GeLiNaO6Te (R3), +2% biaxial strain in the (0001) plane, other dimensions held
functional: evGW0@r²SCAN
calculated bandgap: 6.08 eV

Pt7Pd (Fm-3m)
functional: DFT-PBEsol
volume per atom: 14.9 Å³ per atom

Fe3In4 (C2/m)
functional: PET-OMat-S (machine-learned potential)
volume per atom: 19.5 Å³ per atom

Ag2Au2Ga (P4/mbm)
functional: SevenNet-l3i5 (machine-learned potential)
remark: without LO-TO splitting
highest-frequency Γ mode without LO–TO splitting: 195 cm⁻¹

CCoSc (P42/mmc), spins ferromagnetic
functional: DFT-PBEsol
density of states N(E) averaged over approximately EF ± 0.4 eV: 0.647 states/eV per atom
spin polarization ratio near the Fermi energy: -6.88 %

fcc Fe (Fm-3m), -0.5% uniaxial strain along [110]
functional: DFT (LDA)
magnetic moment per atom: 2.38 μB/atom
experimental value: Fe (fcc, Fm-3m): saturation moment per atom = 2.5 μB (film, metastable fcc, epitaxial, high-spin, lattice constant 3.65 A)

CdLi4P2 (R-3m)
functional: MACE-MPA-0 (machine-learned potential)
remark: without LO-TO splitting
highest-frequency Γ mode without LO–TO splitting: 374 cm⁻¹

Ag2CdSSnTe3 (Cm), Cm order with 50% unlike pairs
functional: MS-B86bl
remark: doubtful: it includes the strain energy of another functional's geometry
energy relative to the Cm ordering with 67% unlike pairs: 0.825 meV per atom

MoPt3Se10Sn (P3m1)
functional: rVV10
calculated bandgap: 0.00 eV

GaIn6Sr2 (P-3m1)
functional: r²SCAN+SOC
volume per atom: 27.3 Å³ per atom

Co2Ag3Al3 (P4/mmm), at 5 GPa
functional: DFT (LDA)
volume per atom: 13.1 Å³ per atom

SrPbCl6 (R-3m), on the lattice of SrPtCl6
functional: mTASK
remark: doubtful
harmonic mean of the directional hole effective masses: 0.568 m₀

VMoO2 (R-3m)
functional: RPA@r²SCAN
remark: doubtful: it includes the strain energy of another functional's geometry
formation energy: -1.59 eV/atom

CCoFe2Lu (P4/mmm)
functional: DFT-PBEsol
spin polarization ratio near the Fermi energy: -44.69 %
largest atomic spin magnetic moment: 0.880 μ_B

Ba3O6Ta (C2/m)
functional: MACE-MPA-0 (machine-learned potential)
remark: without LO-TO splitting
highest-frequency Γ mode without LO–TO splitting: 665 cm⁻¹

Ir3La4Zn (Pmm2), +4.5% uniaxial strain along [100], other dimensions held
functional: DFT-r2SCAN
density of states N(E) averaged over approximately EF ± 0.2 eV: 0.663 states/eV per atom
strain energy: 15.88 meV per atom
applied uniaxial stress (σ > 0 for tension): 4.477 GPa